First-principles data

Crystal, Case, Theory, Remark, "Barrier to permeation (highest point of the easiest path through the glass, relative to the free gas) [eV]", "Barrier to diffusion (highest point of the easiest path through the glass, relative to the lowest site) [eV]"
densified form of amorphous SiO2, "one CO molecule, at one cell's limiting aperture, a ring window of 7 Si and 7 O atoms, centered 2.03 Å from the closest atom of the undeformed glass, nearest contact C–O 2.41 Å", rev-vdW-DF2 on r2SCAN+rVV10 geometries, not checked against measurements; the glass is a bond-switching model, 1.99, 2.00